compound & space group & case & functional & remark & result \\
\hline
tetragonal ordered NbCu2Al0.75Ga0.25 & I4/mmm, no. 139 & - & DFT (r2SCAN) & - & density ρ 7.736 g cm⁻³; mean NN distance 2.582 Å; unit-cell parameter a 5.670 Å; length of lattice vector c 13.76 Å; average bond length from Al to its 12 closest atoms 2.626 Å; average bond length from Ga to its 12 closest atoms 2.627 Å \\
tetragonal Ni4Pt4Cu & I4/mmm, no. 139 & - & EAM (force field) & - & Debye temperature from elastic wave velocities 268.1 K \\
Zr2InN MAX phase & - & - & HSEsol & - & average DOS within approximately ±0.4 eV of the Fermi level 0.323 states/eV per atom \\
Ba2CuO3 & Immm & (100) surface, 3.8 Å film & DFT-PBEsol & - & E_surf 0.68 J m⁻² \\
orthorhombic ordered PbS0.5Se0.5 & Cmmm, no. 65 & - & TM & doubtful: it includes the strain energy of another functional's geometry & formation energy per atom -0.58 eV atom⁻¹ \\
trigonal CaPdIn & P31m, no. 157 & Pt-for-Pd substitution (next to 3 Ca and 6 In), 1 out of 9 & DFT (r2SCAN) & - & energy of substitution -0.48 eV \\
tetragonal RuPt & P4/nmm, no. 129 & (110) facet, slab thickness = 7.6 Å & MACE-MPA-0 (machine-learned potential) & - & E_surf 2.48 J m⁻² \\
hexagonal TaNi3 & P6_3/mmc, no. 194 & neutral missing Ta atom, 24-atom host supercell, Ni-rich regime & mBEEF & doubtful: it includes the strain energy of another functional's geometry & E_f 1.52 eV \\